Calculated properties

Within DFT (PBEsol), a sheet of Hf2ZrS6 in C2/m (2 layers) is found to have an ionization potential of 6.33 eV.

monoclinic ordered In$_{0.5}$Ga$_{0.25}$Al$_{0.25}$Sb in No. 8 was studied in DFT (PBE), where its average volume per atom equals 33.2 Å³/atom.